Q: What does hybrid DFT (HSE06) give for CdY2Ag [P4/mmm, No. 123] (biaxially strained by +2.4% in the (001) plane) (remark: doubtful)?
A: The E_strained − E_unstrained is 10.53 meV per atom.

Task: estimate the DFT (PBEsol) result for Mg2NF [I41/amd] (+2% biaxial strain in the (110) plane, other dimensions held).
Answer: E_strained − E_unstrained 6.509 meV per atom and mean in-plane stress σ∥ (positive = tensile) 4.982 GPa

Q: What does DFT (r2SCAN) give for chalcopyrite copper aluminum diselenide (+2% biaxial strain in (100), no Poisson relaxation)?
A: The E_strained − E_unstrained is 8.124 meV per atom and the mean in-plane stress σ∥ (positive = tensile) is 2.884 GPa.

Q: What does PET-OMat-S+D3(BJ) (machine-learned potential) give for Cs2O8IBr [I-4m2, No. 119] (biaxially strained by +0.5% in the (001) plane)?
A: The E_strained − E_unstrained is 0.100 meV per atom and the mean in-plane stress σ∥ (positive = tensile) is 0.145 GPa.

Task: estimate the MS1 result for Cs2ZrCl6 (cesium zirconium chloride) [P-3m1, No. 164] (+1.5% [1-100] uniaxial strain).
Answer: E_strained − E_unstrained 0.328 meV per atom and applied uniaxial stress (σ > 0 for tension) 0.295 GPa

Q: What does PET-MAD-S 1.6 (machine-learned potential) give for InAl2As3 [Imm2] (-2.4% biaxial strain in the (001) plane)?
A: The E_strained − E_unstrained is 8.613 meV per atom and the mean in-plane stress σ∥ (positive = tensile) is -2.404 GPa.

Task: estimate the PET-OMat-S (machine-learned potential) result for PdNiGe [P4/nmm, No. 129] (+0.5% [110] uniaxial strain).
Answer: E_strained − E_unstrained 0.193 meV per atom and applied uniaxial stress (σ > 0 for tension) 0.889 GPa

Task: estimate the vdW-DF-cx result for Li3N (lithium nitride) [Pm-3m, No. 221] (-2% [001] uniaxial strain).
Answer: E_strained − E_unstrained 2.123 meV per atom and applied uniaxial stress (σ > 0 for tension) -2.283 GPa

Q: What does PET-OMAD-S (machine-learned potential) give for Cs2AgRhCl6 [P-3m1, No. 164] (biaxially strained by -1% in the (10-10) plane)?
A: The E_strained − E_unstrained is 0.376 meV per atom and the mean in-plane stress σ∥ (positive = tensile) is -0.222 GPa.

Q: What does GFN1-xTB (tight binding) give for GeSi3 [I-42d, No. 122] (+3% [100] uniaxial strain, lateral dimensions fixed)?
A: The E_strained − E_unstrained is 7.509 meV per atom and the applied uniaxial stress (σ > 0 for tension) is 3.471 GPa.

Task: estimate the DFT (r2SCAN) result for CsInBr3 [Imm2] (-3% biaxial strain in the (001) plane).
Answer: E_strained − E_unstrained 5.680 meV per atom and mean in-plane stress σ∥ (positive = tensile) -0.734 GPa

Q: What does DFT (r2SCAN) give for Cu2CdTiS4 [I-42m] (-1% uniaxial strain along [100])?
A: The E_strained − E_unstrained is 0.250 meV per atom and the applied uniaxial stress (σ > 0 for tension) is -0.395 GPa.

Task: estimate the DFT (r2SCAN) result for β-magnesium silicide (-2.4% [001] uniaxial strain).
Answer: E_strained − E_unstrained 4.757 meV per atom and applied uniaxial stress (σ > 0 for tension) -3.023 GPa

Task: estimate the DFT (r2SCAN) result for MgCdO2 [R3m, No. 160] (biaxially strained by +1.2% in the (0001) plane).
Answer: E_strained − E_unstrained 2.003 meV per atom and mean in-plane stress σ∥ (positive = tensile) 2.028 GPa

Task: estimate the r²SCAN+D4 result for Cu3AgCl4 [I-42m, No. 121] (+1.6% biaxial strain in (001), no Poisson relaxation).
Answer: E_strained − E_unstrained 3.481 meV per atom and mean in-plane stress σ∥ (positive = tensile) 1.636 GPa

Q: What does OFR2 give for wurtzite InN [P63mc] (+3% shear strain between [1-100] and [0001])?
A: The E_strained − E_unstrained is 2.002 meV per atom and the stress in shear is 1.392 GPa.

Task: estimate the PET-MAD-S 1.6+D3(BJ) (machine-learned potential) result for MgHgZn2S4 [R3m, No. 160] (+2.4% biaxial strain in (0001), no Poisson relaxation).
Answer: E_strained − E_unstrained 10.98 meV per atom and mean in-plane stress σ∥ (positive = tensile) 3.244 GPa

Q: What does Stillinger-Weber (force field) give for HgZnSSe [P3m1, No. 156] (biaxially strained by +3% in the (0001) plane)?
A: The E_strained − E_unstrained is 15.26 meV per atom and the mean in-plane stress σ∥ (positive = tensile) is 3.430 GPa.

Task: estimate the DFT (r2SCAN) result for Zn5Se3STe [Cm, No. 8] (biaxially strained by +1% in the (001) plane).
Answer: E_strained − E_unstrained 1.245 meV per atom and mean in-plane stress σ∥ (positive = tensile) 0.854 GPa

Task: estimate the optPBE-vdW result for ZrSSe [P2_1/m, No. 11] (biaxially strained by +1.5% in the (100) plane).
Answer: E_strained − E_unstrained 4.414 meV per atom and mean in-plane stress σ∥ (positive = tensile) 1.893 GPa

Task: estimate the DFT (r2SCAN) result for Pb3CdS2Se2 [R3m] (-4.5% uniaxial strain along [11-20]).
Answer: E_strained − E_unstrained 7.659 meV per atom and applied uniaxial stress (σ > 0 for tension) -2.219 GPa

Task: estimate the MACE-MPA-0+D3(BJ) (machine-learned potential) result for Sr2SnO4 (strontium orthostannate) [Cmce, No. 64] (biaxially strained by -2% in the (100) plane).
Answer: E_strained − E_unstrained 9.156 meV per atom and mean in-plane stress σ∥ (positive = tensile) -5.009 GPa

Q: What does PET-MAD-S 1.6 (machine-learned potential) give for Zn3S2Te [P3m1, No. 156] (biaxially strained by -0.5% in the (0001) plane)?
A: The E_strained − E_unstrained is 0.460 meV per atom and the mean in-plane stress σ∥ (positive = tensile) is -0.660 GPa.

Q: What does SCAN give for LiScC [F-43m, No. 216] (+1% [111] uniaxial strain)?
A: The E_strained − E_unstrained is 0.405 meV per atom and the applied uniaxial stress (σ > 0 for tension) is 1.306 GPa.